DFT results

Q: What does MS-PBEl give for the (110) surface of WPt3Cu2 (P4/mmm) (7.8 Å film) (remark: doubtful: it includes the strain energy of another functional's geometry)?
A: The surface energy is 2.39 J/m².

Q: What does r2SCAN give for Ge3Ti4V(101) (I4/mcm) (4.4 Å slab)?
A: The surface energy is 1.94 J/m².

Q: What does LDA give for the (010) surface of Cd4SSe3 (C2/m) (5.9 Å film) (remark: doubtful: it includes the strain energy of another functional's geometry)?
A: The surface energy is 0.89 J/m².

Q: What does PBEsol give for In2SbTe(110) (P4/mmm) (9.1 Å slab)?
A: The surface energy is 0.33 J/m².

Task: estimate the r2SCAN+rVV10 result for Cu2MnNi(100) (I-4m2) (3.6 Å slab) (remark: doubtful: it includes the strain energy of another functional's geometry).
Answer: surface energy 2.11 J/m²

Task: estimate the HSE12s result for the (100) surface of FeCoPt (I4mm) (4.0 Å film) (remark: doubtful: it includes the strain energy of another functional's geometry).
Answer: surface energy 1.73 J/m²

Task: estimate the r2SCAN result for Cu2IrNi(110) (P4mm) (9.2 Å slab).
Answer: surface energy 2.36 J/m²

Task: estimate the BEEF-vdW result for STe2Zn3(100) (Imm2) (12.4 Å slab) (remark: doubtful: it includes the strain energy of another functional's geometry).
Answer: surface energy 0.28 J/m²